| compound | space group | system | method | surface energy [J/m2] |
|---|---|---|---|---|
| Sr₃Ta₄O₁₂ (strontium tantalum oxide) | Im3̄m | (211) facet | r2SCAN meta-GGA | 1.43 |
| AlICl₂ | C2/m | (110) facet | r2SCAN+rVV10 | 0.08 |
| In2PbSe | I-42d | (001) surface | r2SCAN+rVV10 | 0.40 |
| MgGeAs2 | I-42d | (100) surface | r2SCAN meta-GGA | 0.79 |